First-principles data

Task: estimate the HSE06 hybrid DFT result for CoPdPt6Si2Ge2 (Pm) (1 + 1 superlattice).
Answer: E_form -0.57 eV atom⁻¹